{"compound": "LiLa2TaO6", "space_group": "C2/m", "method": "r²SCAN", "volume [Å³ per atom]": 13}